First-principles data

Within DFT-PBE, BLuMgO4 [No. 12] is found to have a total magnetic moment per atom of 0.00 μB/atom. Within DFT (r2SCAN), copper germanate [No. 62] (bands: r2scan) is found to have a frontier d-electron bandwidth W of 1.70 eV, a largest transfer integral within the frontier d-band manifold of 0.185 eV, a dimensionality of the network of ions linked by large transfer integrals of 2 and an on-site energy spread within the frontier d manifold of 0.00 eV. CaGeO5Ti [No. 15] was studied in DFT (r2SCAN), where its bulk modulus B_0 equals 123 GPa. Within rev-vdW-DF2, LaSbTe [Pnma] is found to have a density ρ of 6.95 g/cm³ and a N(E_F) of 0.178 per eV per atom. Within DFT (r2SCAN), potassium azide [No. 123] is found to have a decomposition energy (negative if stable) of 25 meV/atom. Cs2Hg2I5Br [C2] was studied in DFT (r2SCAN), where its total magnetic moment per atom equals 0.00 μB/atom. RbNi(SeH)Se [Cmce] was studied in r2SCAN+rVV10, where its total magnetic moment per atom equals 0.00 μB/atom. Within hybrid DFT (HSE06), As2NaO7Sc [No. 5] is found to have a calculated smallest direct band-gap energy E_g,dir of 5.91 eV. Within DFT (r2SCAN), F4HfSr [No. 140] is found to have a density ρ of 5.82 g/cm³, an E_coh of 5.41 eV/atom and a N(E_F) of 0.067 per eV per atom. Be2F7O6P3 [No. 24] was studied in r2SCAN+rVV10, where its total magnetic moment per atom equals 0.00 μB/atom. InNaO6Si2 pyroxene was studied in DFT-PBE, where its ΔH_f equals -2.37 eV/atom. CaInKSb2 [No. 119] was studied in HSEsol, where its calculated electronic band gap equals 0.41 eV.